First-principles data

r²SCAN run on CrGa2TeO8 (space group Cmmm, #65), -2.4% (001) biaxial strain finished: longest Ga bond length in the first coordination shell = 1.966 angstrom, relative change in the (001) interplanar spacing = 1.600 %
r²SCAN run on GaZr3N (space group Cmcm, #63) finished: longest Ga bond length in the first coordination shell = 2.966 angstrom
r²SCAN run on Ga2In3As3Sb2 (space group Imm2, #44), uniaxial strain ∥ [010]: +3% finished: longest Ga bond length in the first coordination shell = 2.675 angstrom, strain averaged over the two transverse directions = -0.777 %
HSE06+D3 run on Ga3InTe2Se2 (space group Cm, #8), uniaxial strain ∥ [010]: -2% finished: longest Ga bond length in the first coordination shell = 2.620 angstrom, strain averaged over the two transverse directions = 0.324 %
r²SCAN run on Sc6AlGaO2 (space group Fmmm), -0.5% uniaxial strain along [010] finished: longest Ga bond length in the first coordination shell = 3.288 angstrom, strain averaged over the two transverse directions = 0.135 %
r²SCAN run on Ga4InCu2 (space group C2/m, #12), +1.5% (100) biaxial strain finished: longest Ga bond length in the first coordination shell = 3.149 angstrom, relative change in the (100) interplanar spacing = -1.250 %
r²SCAN run on Al3Ga3N5P (space group Pmm2, #25) finished: longest Ga bond length in the first coordination shell = 1.991 angstrom
HSE06 run on AlGa3PAs3 (space group Pmm2, #25), uniaxial strain ∥ [100]: +1.5% finished: longest Ga bond length in the first coordination shell = 2.464 angstrom, strain averaged over the two transverse directions = -0.327 %
r²SCAN run on AgGaTe2 (space group Amm2), -1.6% uniaxial strain along [010] finished: longest Ga bond length in the first coordination shell = 2.885 angstrom, strain averaged over the two transverse directions = 0.583 %
r²SCAN+D3(BJ) run on GaBr2I (space group C2/m, #12), at a pressure of 6 GPa finished: longest Ga bond length in the first coordination shell = 2.439 angstrom, volume change = -24.32 %
HSE06 run on Ga4Cu2S6IBr (space group P1, #1), at a pressure of 3 GPa finished: longest Ga bond length in the first coordination shell = 2.506 angstrom, volume change = -5.477 %
HSE06+D3 run on FeGaI6 (space group Cm), at 1 GPa finished: longest Ga bond length in the first coordination shell = 2.653 angstrom, volume change = -13.61 %
r²SCAN run on GaInSbAs (space group Cm, #8), at a pressure of 1.5 GPa finished: longest Ga bond length in the first coordination shell = 2.694 angstrom, volume change = -2.578 %
HSE06+D3 run on Ga2Te5 (space group Cmc21), -0.8% uniaxial strain along [100] finished: longest Ga bond length in the first coordination shell = 2.689 angstrom
HSE06 run on GaAl3In6P10 (space group Pm, #6), -3% (100) biaxial strain finished: longest Ga bond length in the first coordination shell = 2.451 angstrom, relative change in the (100) interplanar spacing = 1.882 %
r²SCAN run on Ga2Ca2O5 (space group Ima2, #46), uniaxial strain ∥ [010]: -2.4% finished: longest Ga bond length in the first coordination shell = 2.124 angstrom, strain averaged over the two transverse directions = 0.798 %